First-principles data

DFT (r2SCAN) predicts that Hf4Ti2Ga3C3 (C2/c) has a mean Bader basin volume (Hf) of 13.6 Å³, a mean Bader basin volume (Ti) of 9.7 Å³, a mean Bader basin volume (Ga) of 22.9 Å³ and a mean Bader basin volume (C) of 13.7 Å³.
r2SCAN+rVV10 predicts that RaAsH (R3m) has a mean Bader basin volume (Ra) of 33.9 Å³, a mean Bader basin volume (As) of 41.8 Å³ and a mean Bader basin volume (H) of 9.0 Å³.
r2SCAN+rVV10 predicts that MgCd₄Se₅ (I4̄) has a mean Bader basin volume (Mg) of 6.8 Å³, a mean Bader basin volume (Cd) of 22.1 Å³ and a mean Bader basin volume (Se) of 36.7 Å³.
DFT (r2SCAN) gives Mg4FeRh5 (P4/mmm) a mean Bader basin volume (Mg) of 5.1 Å³, a mean Bader basin volume (Fe) of 10.6 Å³ and a mean Bader basin volume (Rh) of 22.7 Å³.